| Compound | System | Method | Remark | Result |
|---|---|---|---|---|
| amorphous indium gallium zinc oxide with an atomic ratio of In:Ga:Zn = 3:2:1 | In atom (bonded to 6 O; to 5 O without the defect; 2.92 Å from the defect) at an O vacancy holding two H (charge +2; as one H on metal and a hydroxyl; the missing O was bonded to 2 In, 1 Ga and 1 Zn; nearest metals Zn at 1.8 Å, Ga at 1.9 Å, In at 2.8 Å, In at 2.8 Å and In at 3.2 Å) | r²SCAN | such values missed their lab check, which had only other elements; a learned potential made the glass | ¹¹⁵In nuclear quadrupole coupling constant (C_Q) 180 MHz; electric-field-gradient (EFG) asymmetry η 0.85 |
| amorphous In-Ga oxide (In:Ga = 1:2) | In atom (bonded to 6 O; 3.26 Å from the defect) at interstitial H (charge -1; as a hydroxyl; nearest metals Ga at 2.5 Å, Ga at 2.6 Å, In at 2.7 Å, In at 3.2 Å and Ga at 3.2 Å) | LAK on r²SCAN geometries | such values missed their lab check, which had only other elements; a learned potential made the glass; metals trap two of the electrons, and in HSE06 such forms are almost never as stable as charge +1 | ¹¹⁵In nuclear quadrupole coupling constant (C_Q) -101 MHz |
| amorphous In-Zn oxide (In:Zn = 1:1) | In atom (bonded to 4 O at 2.01 to 2.15 Å), defect-free, quenched sample 7 | HSE06 on r²SCAN geometries | such values missed their lab check, which had only other elements; a learned potential made the glass | ¹¹⁵In nuclear quadrupole coupling constant (C_Q) 307 MHz |
| amorphous indium gallium zinc oxide with an atomic ratio of In:Ga:Zn = 3:1:2 | In atom (bonded to 5 O; 2.78 Å from the defect) at interstitial H (charge +1; as a hydroxyl; nearest metals Zn at 2.5 Å, In at 2.5 Å, In at 2.8 Å, In at 2.9 Å and Ga at 2.9 Å) | r²SCAN | such values missed their lab check, which had only other elements; a learned potential made the glass | ¹¹⁵In nuclear quadrupole coupling constant (C_Q) 106 MHz; electric-field-gradient (EFG) asymmetry η 0.48 |
| amorphous In-Ga-Zn oxide (In:Ga:Zn = 4:1:1) | In atom (bonded to 5 O; 3.50 Å from the defect) at an O vacancy holding one H (charge -1; as H on metal; the missing O was bonded to 4 In; nearest metals In at 1.9 Å, In at 1.9 Å, In at 2.2 Å, In at 2.7 Å and In at 3.9 Å) | r²SCAN | such values missed their lab check, which had only other elements; a learned potential made the glass; it may ionize in a larger cell; metals trap two of the electrons, and in HSE06 such forms are almost never as stable as charge +1 | ¹¹⁵In nuclear quadrupole coupling constant (C_Q) 255 MHz; electric-field-gradient (EFG) asymmetry η 0.23 |
| amorphous In2O3 | In atom (bonded to 5 O and 1 H; to 6 O without the defect; 2.00 Å from the defect) at an O vacancy holding two H (charge +2; as one H on metal and a hydroxyl; the missing O was bonded to 4 In; nearest metals In at 2.1 Å, In at 2.1 Å, In at 2.4 Å, In at 2.6 Å and In at 3.5 Å) | r²SCAN | such values missed their lab check, which had only other elements; a learned potential made the glass | ¹¹⁵In nuclear quadrupole coupling constant (C_Q) -226 MHz; electric-field-gradient (EFG) asymmetry η 0.73 |
| non-crystalline In-Zn oxide of metal composition In:Zn = 1:2 | In atom (bonded to 6 O; 3.64 Å from the defect) at an O vacancy (charge +2; the missing O was bonded to 2 In and 2 Zn; nearest metals Zn at 1.9 Å, In at 1.9 Å, Zn at 2.0 Å, In at 2.5 Å and Zn at 3.0 Å) | r²SCAN | such values missed their lab check, which had only other elements; a learned potential made the glass | ¹¹⁵In nuclear quadrupole coupling constant (C_Q) 170 MHz; electric-field-gradient (EFG) asymmetry η 0.60 |
| amorphous indium gallium zinc oxide with an atomic ratio of In:Ga:Zn = 10:1:1 | In atom (bonded to 4 O; to 5 O without the defect; 3.29 Å from the defect) at interstitial H (charge -1; as a hydroxyl; nearest metals In at 2.4 Å, In at 2.5 Å, In at 2.7 Å, In at 2.9 Å and Ga at 3.2 Å) | HSE06 on r²SCAN geometries | such values missed their lab check, which had only other elements; a learned potential made the glass; it may ionize in a larger cell; metals trap two of the electrons, and in HSE06 such forms are almost never as stable as charge +1; includes a lasting rearrangement of the glass | ¹¹⁵In nuclear quadrupole coupling constant (C_Q) -249 MHz |
| non-crystalline In-Ga oxide of metal composition In:Ga = 2:1 | In atom (bonded to 5 O; to 6 O without the defect; 2.45 Å from the defect) at an O vacancy holding one H (charge +1; as H on metal; the missing O was bonded to 2 In and 1 Ga; nearest metals In at 1.9 Å, Ga at 2.0 Å, In at 2.5 Å, In at 3.4 Å and In at 3.4 Å) | r²SCAN | such values missed their lab check, which had only other elements; a learned potential made the glass | ¹¹⁵In nuclear quadrupole coupling constant (C_Q) 294 MHz; electric-field-gradient (EFG) asymmetry η 0.81 |
| amorphous indium gallium zinc oxide with an atomic ratio of In:Ga:Zn = 2:1:3 | In atom (bonded to 6 O; 3.78 Å from the defect) at an O vacancy (charge 0; the missing O was bonded to 1 Ga and 3 Zn; nearest metals Ga at 1.6 Å, Zn at 1.7 Å, Zn at 1.9 Å, Zn at 2.4 Å and Zn at 3.4 Å) | r²SCAN | such values missed their lab check, which had only other elements; a learned potential made the glass | ¹¹⁵In nuclear quadrupole coupling constant (C_Q) -324 MHz; electric-field-gradient (EFG) asymmetry η 0.79 |
| amorphous indium gallium zinc oxide with an atomic ratio of In:Ga:Zn = 1:3:2 | In atom (bonded to 6 O at 2.05 to 2.32 Å), quenched structure 6, no defects | r²SCAN | such values missed their lab check, which had only other elements; a learned potential made the glass | ¹¹⁵In nuclear quadrupole coupling constant (C_Q) 210 MHz; electric-field-gradient (EFG) asymmetry η 0.78 |
| amorphous In-Ga-Zn oxide (In:Ga:Zn = 4:2:3) | In atom (bonded to 6 O; 3.71 Å from the defect) at an O vacancy with one H 3.5 Å away (charge -1; as H on metal; the missing O was bonded to 3 In and 1 Zn; the metals nearest to the vacant site are In at 1.9 Å, In at 2.2 Å, In at 2.2 Å, In at 2.4 Å and Zn at 2.9 Å) | HSE06 on r²SCAN geometries | such values missed their lab check, which had only other elements; a learned potential made the glass; it may ionize in a larger cell; metals trap two of the electrons, and in HSE06 such forms are almost never as stable as charge +1 | ¹¹⁵In nuclear quadrupole coupling constant (C_Q) 66 MHz |
| non-crystalline In-Ga oxide of metal composition In:Ga = 1:1 | In atom (bonded to 4 O; to 5 O without the defect; 2.30 Å from the defect) at an O vacancy (charge +2; the missing O was bonded to 2 In and 1 Ga; nearest metals In at 2.3 Å, In at 2.4 Å, Ga at 3.3 Å, In at 3.4 Å and In at 3.6 Å) | HSE06 on r²SCAN geometries | such values missed their lab check, which had only other elements; a learned potential made the glass | ¹¹⁵In nuclear quadrupole coupling constant (C_Q) 312 MHz |
| non-crystalline In-Zn oxide of metal composition In:Zn = 2:1 | In atom (bonded to 6 O; 3.89 Å from the defect) at an O vacancy holding one H (charge -1; as H on metal; the missing O was bonded to 2 In and 2 Zn; nearest metals Zn at 1.8 Å, In at 1.8 Å, Zn at 2.3 Å, In at 2.3 Å and Zn at 3.3 Å) | LAK on r²SCAN geometries | such values missed their lab check, which had only other elements; a learned potential made the glass; the structure isn't a minimum in HSE06; it may ionize in a larger cell; metals trap two of the electrons, and in HSE06 such forms are almost never as stable as charge +1 | ¹¹⁵In nuclear quadrupole coupling constant (C_Q) -157 MHz |
| melt-quenched amorphous InGaZnO<sub>4</sub> (quench rate 270 K/ps) | In atom (bonded to 5 O and 1 H; to 6 O without the defect; 1.93 Å from the defect) at an O vacancy with one H 3.0 Å away (charge -1; as H on metal; the missing O was bonded to 1 In, 1 Ga and 1 Zn; the metals nearest to the vacant site are Zn at 1.6 Å, In at 2.0 Å, Ga at 2.5 Å, Zn at 3.1 Å and Zn at 3.5 Å) | LAK on r²SCAN geometries | such values missed their lab check, which had only other elements; a learned potential made the glass; it may ionize in a larger cell; metals trap two of the electrons, and in HSE06 such forms are almost never as stable as charge +1; includes a lasting rearrangement of the glass | ¹¹⁵In nuclear quadrupole coupling constant (C_Q) 189 MHz |
| amorphous indium gallium zinc oxide with an atomic ratio of In:Ga:Zn = 3:1:1 | In atom (bonded to 5 O; to 6 O without the defect; 2.60 Å from the defect) at an O vacancy holding one H (charge +1; as H on metal; the missing O was bonded to 2 In and 1 Ga; nearest metals Ga at 1.8 Å, In at 2.1 Å, In at 2.6 Å, In at 3.2 Å and In at 3.7 Å) | HSE06 on r²SCAN geometries | such values missed their lab check, which had only other elements; a learned potential made the glass | ¹¹⁵In nuclear quadrupole coupling constant (C_Q) 264 MHz |